Simulation summary

| formula | case | functional | remark | optical permittivity along a | optical permittivity along b | optical permittivity along c |
|---|---|---|---|---|---|---|
| (La, Al) co-substituted perovskite SrTiO3 (1 La on Sr sites and 1 Al on Ti sites per 4 formula units) | minimum-energy configuration among those tried, (001) film, biaxial strain ε_∥ = +2%, SG P1, a_pc ≤ b_pc | PBEsol on r²SCAN+rVV10 geometries | this method missed its lab check; for one orientation of the dopants | 5.64 | 5.64 | 5.72 |
| anatase TiO2 | (001) film at -1% biaxial strain, space group I41/amd, the ideal anatase cell's axes a ≤ b | PBEsol on r²SCAN+rVV10 geometries | this method missed its lab check | 6.85 | 6.85 | 6.21 |